Calculated properties

When calcium zinc fluoride (Ca3ZnF8) (Cmmm) (-1.2% equibiaxial strain in (100)) is calculated with PBEsol, the cell length a is 7.157 angstrom, the lattice parameter b is 7.072 angstrom, the lattice constant c is 6.798 angstrom, the density ρ is 3.258 g/cm3, the mean NN distance is 2.117 angstrom and the distance from calcium to the closest atom in its first coordination shell is 2.208 angstrom. We ran PBE on zirconium titanium indium carbide (Zr3Ti3In2C2) (P-4m2) and found that its cell length a is 4.425 angstrom, its lattice constant c is 8.814 angstrom, its density ρ is 6.457 g/cm3, its mean NN distance is 2.369 angstrom, its distance from zirconium to the closest atom in its first coordination shell is 2.212 angstrom and its longest Zr–neighbour distance in the first coordination sphere is 2.281 angstrom. When TaVN2 (P-6m2) (+2% biaxial strain in the (0001) plane) is calculated with r2SCAN, the cell length a is 2.915 angstrom, the lattice constant c is 5.491 angstrom, the density ρ is 10.68 g/cm3, the mean NN distance is 2.152 angstrom, the distance from vanadium to the closest atom in its first coordination shell is 2.131 angstrom and the longest V–neighbour distance in the first coordination sphere is 2.131 angstrom. We ran PBEsol on MgZnO2 (R-3m) (+1.6% biaxial strain in the (0001) plane) and found that its cell length a is 3.055 angstrom, its lattice constant c is 14.47 angstrom, its density ρ is 5.181 g/cm3, its mean NN distance is 2.128 angstrom, its distance from zinc to the closest atom in its first coordination shell is 2.155 angstrom and its longest Zn–neighbour distance in the first coordination sphere is 2.155 angstrom. When nickel titanium oxide (Ni2Ti2O7) (C2/m) is calculated with PBE+U, the cell length a is 6.218 angstrom, the lattice parameter b is 8.452 angstrom, the lattice constant c is 5.139 angstrom and the ∠(a, c) of the conventional cell is 99.70 °. When C5Si4Ti (R3m) (-1% equibiaxial strain in (0001)) is calculated with PBEsol, the cell length a is 3.082 angstrom, the lattice constant c is 38.85 angstrom, the density ρ is 3.433 g/cm3, the mean NN distance is 1.891 angstrom, the distance from carbon to the closest atom in its first coordination shell is 1.877 angstrom and the longest C–neighbour distance in the first coordination sphere is 2.059 angstrom. We ran r2SCAN on strontium titanium oxide (SrTiO3) (P4mm) and found that its cell length a is 3.904 angstrom, its lattice constant c is 3.922 angstrom, its density ρ is 5.098 g/cm3 and its mean NN distance is 2.079 angstrom. Experimentally, SrTiO3 (Pm-3m) has a density of 5.12 g/cm³ (293 K). When AlB2-type B2Y is calculated with PBEsol, the cell length a is 3.274 angstrom, the lattice constant c is 3.821 angstrom, the density ρ is 5.174 g/cm3, the mean NN distance is 2.156 angstrom, the distance from yttrium to the closest atom in its first coordination shell is 2.688 angstrom and the longest Y–neighbour distance in the first coordination sphere is 2.688 angstrom. In the lab, it shows a = 3.298 Å (AlB2 type) and a density of 5.05 g/cm³ (AlB2 type, calculated from lattice parameters).